Formula & Symmetry & Theory & Remark & Total magnetic moment per atom [μB per atom] \\
\hline
ordered In$_{0.75}$Ga$_{0.25}$P & Pm & HSE06 & - & 0.00 \\
Cs$_2$AgTcBr$_6$ (cesium silver technetium bromide) & Fm-3m & r²SCAN & - & 0.40 \\
silver bismuth sulphide & P-3m1 & r2SCAN+D4 & - & 0.00 \\
HfIr & Cmcm & r²SCAN & - & 0.00 \\
MnCrBr4 & Fdd2 & r2SCAN+U+rVV10 & - & 0.67 \\
Sc-Hf-Fe compound ScHf$_2$Fe$_6$ & I4$_1$/amd & r²SCAN & - & 1.18 \\
ZrNbF$_6$ (zirconium niobium fluoride) & Fm-3m & r²SCAN & - & 0.00 \\
MgBe(BH$_4$)$_4$ & P-4 & r2SCAN+rVV10 & - & 0.00 \\
Mn$_3$B$_{10}$ (manganese boride) & P-1 & r²SCAN & - & 0.00 \\
ordered CaCd$_{0.5}$Zn$_{1.5}$ & R-3m & r²SCAN & - & 0.00 \\
KNaLu2O4 & R-3m & r2SCANh & - & 0.00 \\
NaNb$_3$Se$_6$ (sodium niobium selenide) & P-62m & r2SCAN+rVV10 & the magnetic order is undecided & 0.11 \\
RbMnAs (rubidium manganese arsenide) & P4/nmm & r²SCAN & - & 0.00 \\
La$_4$Fe$_3$O$_{12}$ (lanthanum iron oxide) & P2/m & r2SCAN+U & the magnetic order is undecided & 0.21 \\
Cs$_4$BiO$_3$I & R3m & r2SCANh & - & 0.00 \\
NbIBr$_3$ & Cc & r2SCAN+D4 & - & 0.00 \\
RbMn$_4$S$_4$Cl & Cmmm & PBE & - & 0.00 \\
CaTm2O4 & Fd-3m & PBE & 4f moments left out & 0.00 \\
LiMg2AlGe2 & P-4m2 & r²SCAN & - & 0.00 \\
Mn$_2$FeGe$_2$ (manganese iron germanide) & Pnma & r²SCAN & - & 1.77 \\
Mo2Mn4ZnAl & R-3m & PBE & - & 0.37 \\
LaBe2P2 & I4/mmm & r²SCAN & - & 0.00 \\
Cs$_2$NbTe$_3$ (cesium niobium telluride) & C2/m & PBE & - & 0.00 \\
HBr$_3$ & P-1 & r2SCAN+rVV10 & - & 0.00 \\